Task: estimate the r2SCAN result for Na4InI5 (Immm).
Answer: lowest optical phonon at the zone centre (negative if imaginary) 27.04 cm⁻¹

Q: What does r2SCAN give for Hg2Zn4S5Se (R3m) (+2% (0001) biaxial strain, out-of-plane dimension fixed)?
A: The lowest optical phonon at the zone centre (negative if imaginary) is 22.00 cm⁻¹.

Task: estimate the PBEsol result for HfTiSi (P4/nmm).
Answer: lowest optical phonon at the zone centre (negative if imaginary) 108.3 cm⁻¹, resistivity from phonons at 300 K (in the basal plane) 28.31 μΩ cm, resistivity from phonons at 300 K (along c) 54.48 μΩ cm, electron-phonon coupling constant λ 0.440 and electrons' mean free path at 300 K 3.862 nm

Q: What does PBEsol give for Mn2B (I4/mcm) (+1% biaxial strain in the (100) plane)?
A: The lowest optical phonon at the zone centre (negative if imaginary) is 228.9 cm⁻¹.